| Crystal | Case | Theory | Remark | Result |
|---|---|---|---|---|
| non-crystalline Ga-Zn oxide of metal composition Ga:Zn = 5:1 | O atom (neighbours Ga at 1.91 Å (which has 4 O), Zn at 2.03 Å (4 O), Ga at 2.13 Å (5 O), Ga at 2.21 Å (5 O); 3.1 Å from the defect) at an O vacancy (charge +2; the missing O was bonded to 2 Ga and 1 Zn; nearest metals Zn at 2.2 Å, Ga at 2.4 Å, Ga at 2.9 Å, Zn at 3.3 Å and Ga at 3.3 Å), convolved with a 1 eV broadening function, energies calibrated on the observed peak of ZnO | r2SCAN with a full core hole | such values missed their lab check; a learned potential made the glass; includes a lasting rearrangement of the glass | O K-edge XANES onset energy at σ = 0.25 Mb 532.59 eV; center of mass of the O K-edge XAS spectrum between 528 and 548 eV 538.37 eV; energy position of peak 1 of 3 in the O K-edge X-ray absorption near-edge structure 534.1 eV; hν at the 2nd of 3 O K-edge absorption maxima 538.9 eV; O K-edge absorption peak energy (3rd of 3 peaks) 541.0 eV |
| reduced-density amorphous InGaZnO<sub>4</sub> (ρ = 5.53 g cm⁻³) | O atom (neighbours Zn at 1.91 Å (which has 3 O), Ga at 1.93 Å (4 O), Zn at 2.12 Å (4 O), In at 2.26 Å (5 O); 2.48 Å from the defect) at an O vacancy (charge +2; the missing O was bonded to 2 In and 1 Zn; nearest metals In at 2.2 Å, In at 2.4 Å, Zn at 2.6 Å, Zn at 3.7 Å and Zn at 3.7 Å), convolved with a 1 eV broadening function, energies calibrated on the observed peak of ZnO | LAK with a full core hole on r2SCAN geometries | such values missed their lab check; a learned potential made the glass | O K-edge XANES onset energy at σ = 0.25 Mb 531.95 eV; center of mass of the O K-edge XAS spectrum between 528 and 548 eV 538.21 eV; energy position of peak 1 of 2 in the O K-edge X-ray absorption near-edge structure 535.0 eV; hν at the 2nd of 2 O K-edge absorption maxima 539.1 eV |